Calculations on F on O's site next to a vacancy of O in monoclinic HfO2 (P21/c) (on the O site with 3 Hf neighbours at a mean 2.08 Å and the O site with 3 Hf neighbours at a mean 2.08 Å, net spin 0 μB at charge +3 and 1 μB at charge +2) with HSE06 (remark: the pair isn't bound at some charges; such energies were too low in their lab check) yield a vertical emission energy for radiative electron capture at charge state +3 of 0.92 eV and a vertical electron photoionization energy of the defect in charge state +2 of 3.53 eV.